LAK + Boltzmann transport with a constant mean free path gives Pt5TlAs in P4/mmm (r2SCAN structure) (remark: not checked against measurements) a transverse ordinary magnetoresistance Δρ/ρ_0 (three-axis mean, B × mean free path = 100 T·nm) of 1.6 %, a transverse ordinary magnetoresistance Δρ/ρ_0 (three-axis mean, B × mean free path = 1000 T·nm) of 46 %, an ordinary (orbital) longitudinal magnetoresistance averaged over three axes at a field–mean-free-path product of 100 T nm of 0.35 % and an ordinary (orbital) longitudinal magnetoresistance averaged over three axes at a field–mean-free-path product of 1000 T nm of 10 %. r2SCAN gives an O atom (bonded to 3 Ga; 2.58 Å from the defect) at an O vacancy holding two H (charge +2; as one H on metal and a hydroxyl; the missing O was bonded to 3 Ga; nearest metals Ga at 1.6 Å, Ga at 2.0 Å, Ga at 2.3 Å, Zn at 3.1 Å and Ga at 3.2 Å) in amorphous Ga-Zn oxide (Ga:Zn = 2:1) (remark: such values missed their lab check; a learned potential made the glass) a nuclear quadrupole coupling constant C_Q of ¹⁷O of 5.63 MHz and an asymmetry parameter η of the electric field gradient tensor of 0.32. r²SCAN with HSE06 band edges predicts that Pt on C's site in C in Fd-3m has a zero-phonon line (ZPL) for electron capture at q = +1 of 2.66 eV, an E_rel (e⁻ capture at q = +1) of 0.30 eV, an avg. phonon energy (e⁻ capture at q = +1) of 84 meV, a lower bound on the Huang–Rhys factor S for electron capture in charge state +1 of 3.6, a classical electron capture barrier for charge state +1 of 4.62 eV and an emission FWHM at 300 K for electron capture in charge state +1 of 0.39 eV. r²SCAN-D4/SMD//B3LYP-D4 predicts that the aqueous cleavage of the Si-N bond of Si(NH2)3-NHSiH3 (a cluster model of silicon nitride) by acetic acid (associative attack at 1 molar etchant, with 3 more water molecules included explicitly) (remark: this method missed its lab check) has a ΔG(INT3, adduct) vs. separated reactants at 25 °C of -21.9 kJ/mol, a free energy of the adduct INT4 relative to the isolated reactants at 25 °C of 19.9 kJ/mol, a free energy of intermediate 5 (adduct) at 25 °C with respect to the separated reactants of 7.1 kJ/mol, a ΔG(isolated reactants → TS6) at 25 °C with the Si-N bond breaking in TS6 of 16.7 kJ/mol and a relative Gibbs energy of the post-reaction complex (25 °C, separated reactants as zero) of -51.1 kJ/mol. RPBE ΔSCF on r²SCAN+rVV10 geometries predicts that a C atom (bonded to 2 H, N and C; one of 3 alike) of intact adsorbed NEt3 on bare Ru(0001) (coverage 0.99 per nm²) (remark: not checked against measurements) has a core-level C 1s binding-energy shift (relative to C bonded to 2 H, N and C in gaseous NEt3, after adding the adsorbate-free surface's work function) of -0.41 eV. r²SCAN+rVV10 gives polar orthorhombic ZrO2 with Ge substituting for 6.25% of the cations (-1% biaxial strain relative to the polar phase's (111) plane, lowest-energy orientation for this phase, one Zr30Ge2O64 SQS cell) (remark: not checked against measurements) an energy difference from the polar Pca2_1 film, E − E_film(Pca2_1) of -0.1 meV per formula unit. LAK + Boltzmann transport predicts that Os2Al3-type Ru2Al3(110) with one adsorbed O atom per cell (155 Å² surface cell) (remark: the same calculation in r2SCAN missed its lab check on pure metals) has a drift-momentum loss fraction 1 − p on electron scattering (specular = 0) of 0.759, a surface-scattering contribution to the resistivity–thickness product per surface, thick-film limit, averaged over current directions of 38.95 μΩ cm nm, a (ρ − ρ_bulk)·d per surface of a thick film, current parallel to [1-10] of 24.34 μΩ cm nm, a (ρ − ρ_bulk)·d per surface of a thick film, current parallel to [001] of 53.55 μΩ cm nm, a per-defect diffuse scattering cross section of 54.7 Å² and a Δ(ρt)/n_d with n_d in nm⁻² (clean surface as reference) of 28.07 μΩ cm nm. ωB97X-D3(BJ) gives gaseous TaF4(SMe)⁻ (doublet, anion of: tetrafluoro(methanethiolato)tantalum) a highest Hirshfeld spin population among the fluorine atoms of 0.06 and a Hirshfeld spin population on the methanethiolato ligand of 0.12. HSE06 gives a beryllium dopant on a silicon site in zinc-blende GeSi in F-43m (ordered cell, defect charge -2) a diagonal element of the isotropic on-site force-constant matrix of Be of 9.2 eV/Å². PBEsol predicts that Sn-doped SrTiO3 perovskite (1 Sn replacing Ti per 8 f.u.) (stress-free, space group R3) (remark: not checked against measurements) has a minimum Γ-point optical phonon wavenumber (40-atom cell, without LO/TO splitting) of 52 cm⁻¹ and a max. optical phonon freq. at Γ (40-atom cell, no NAC) of 809 cm⁻¹. r2SCAN predicts that an O atom (bonded to 1 In, 1 Ga and 1 Zn; 3.19 Å from the defect) at an O vacancy holding one H (charge +1; as H on metal; the missing O was bonded to 1 Ga and 3 Zn; nearest metals Ga at 1.9 Å, Zn at 2.1 Å, Zn at 2.7 Å, Zn at 3.3 Å and Zn at 3.4 Å) in low-density a-InGaZnO4 model with ρ = 5.53 g·cm⁻³ (remark: not checked against measurements; a learned potential made the glass; without the cell's charged background, about 0.2 eV higher per unit of positive charge; with the core hole its sign may differ) has an O 1s binding energy shift in the initial-state approximation, relative to the O mean in the pristine film of 0.26 eV and an O 1s binding energy shift in the initial-state approximation, relative to the same atom without the defect of 0.10 eV. HSE06 on r²SCAN geometries predicts that the recoil ejection of O from the surface of fluorinated monoclinic HfO2(001), with 7.6 bridging F per nm² (O recoil perpendicular to and away from the surface, site 1.71 Å below the outermost atom, 3 O–Hf surface bonds, cell area 1.06 nm², 0 K) (remark: not checked against measurements) has a frozen-geometry removal energy E_rem of neutral O of 9.60 eV. DD-PBE0 gives N on O's site in amorphous In-Ga-Zn oxide (In:Ga:Zn = 2:1:3) (at an O site originally bonded to Ga at 1.86 Å, Zn at 1.95 Å, Ga at 1.95 Å) (remark: a learned potential made the glass; not checked against measurements, and a related check on crystals missed; one site in one model) a (+1/-1) transition level below the conduction band of 1.05 eV and a (+1/-1) transition level above the valence band of 1.95 eV. B3LYP-D4/C-PCM with 12 explicit outer waters predicts that aqueous [MoO2(C6H4NO2)(OH)(H2O)] (octahedral, singlet, ligand bound by 1 carboxyl O and 1 ring N; ligand, in any protonation state: picolinate) (remark: a structure keeps a stray imaginary mode) has a mean length of the Mo–O bonds to the ligand's carboxyl donors of 2.063 Å, a mean molybdenum–ring nitrogen bond length of 2.321 Å, a mean Mo=O distance of 1.716 Å, a Mo–O(H) bond length (avg.) of 1.874 Å, a mean Mo–O(aqua) distance of 2.258 Å and a number of H-bonds donated to outer-shell waters of 3. RPBE//rev-vdW-DF2 gives atomic H adsorbed on Al/Sc-terminated Al3Sc(111) precovered with 10.3 H per nm² (1.16 nm² cell) (remark: the same calculation in rev-vdW-DF2 missed its lab check on clean surfaces) a formation energy with H2(g) as the reference state of 0.07 eV and a ΔΔE_ads vs. clean surface (positive = weaker binding) of 0.37 eV. RPBE-D3//r²SCAN+rVV10 predicts that acetic acid adsorbed on hydroxylated wurtzite ZnO(10-10), with 3.0 terminal OH, 3.0 bridging OH and 3.0 H2O per nm² (not dissociated, surface concentration 0.75E14 cm-2) (remark: not checked against measurements; at best metastable, as a reacted form is lower in r2SCAN+rVV10) has an electronic adsorption energy ΔE_ads, exothermic negative of -0.70 eV. HISS predicts that a vacant O site with NH introduced, near the interface of amorphous HfO2 on amorphous In2O3 (6.5 Å into the a-In2O3 from interface 1) (remark: one site in one model; the glass itself may hold the carrier; the passivant doesn't stay bonded at the defect; the same calculation in HSE06 missed its lab check) has a (+2/0) charge transition level above the a-In2O3 VBM of 2.00 eV. optB88-vdW//rev-vdW-DF2 gives the elementary step CNHC* + * → CNC* + H* on Ni(111) (remark: the same calculation in rev-vdW-DF2 missed its lab check) an activation energy (E_a) relative to the adsorbed reactant state of 1.30 eV. r²SCAN+rVV10//rev-vdW-DF2 predicts that the elementary step CH3NCH2* + * → CH3NCH* + H* on Mo(111) (remark: not checked against measurements) has a Δ_rE for separately adsorbed species of -0.21 eV. PBEsol + dilute-defect thermodynamics predicts that a platinum-on-silicon antisite defect in Pt2Si in I4/mmm (remark: not checked against measurements) has an effective E_f of the defect in stoichiometric material at low T of 2.83 eV. PBE0-D3(BJ)//ωB97X-D3(BJ) predicts that the gas-phase oxidative addition IrCp(CO) + H2O → IrHCp(OH)(CO) (remark: the same calculation in ωB97M-V missed its lab check on activation energies; strong spin-orbit coupling is left out) has a ΔH‡(298 K) relative to separated reactants on the triplet surface of 119.4 kJ/mol. rev-vdW-DF2 predicts that the Al(CH3)Cl* fragmentation step giving AlCl* + CH3* on an Cu(111) slab (remark: this method puts whole depositions too far uphill) has a Δ_rE for separately adsorbed species of 0.50 eV. r²SCAN ΔSCF on r²SCAN+rVV10 geometries predicts that an O atom (bonded to O of the surface; accepting 2 H bonds from O) of adsorbed atomic O on OH-terminated MgO(111) with a bridging OH density of 13.1 nm⁻² (adsorbed at an areal density of 1.09/nm²) (remark: at best metastable, as a reacted form is lower; less sure, as electrons probably drifted into a level that the hole pulls down) has an E_B(O 1s) (adsorbate-free surface E_vac = 0, calibrated to one experimental line) of 533.79 eV, an O 1s core-level shift with respect to the substrate line of 1.56 eV and a final-state contribution to the O 1s core-level shift relative to the substrate peak of 0.02 eV. RPBE gives SiC in P63mc (polytype 4H, hydrostatic tensile loading) a stress under hydrostatic tension at 12% mean linear strain of 34.4 GPa, a stress under hydrostatic tension at 14% mean linear strain of 35.2 GPa, a stress under hydrostatic tension at 16% mean linear strain of 35.3 GPa and a stress under hydrostatic tension at 18% mean linear strain of 34.9 GPa.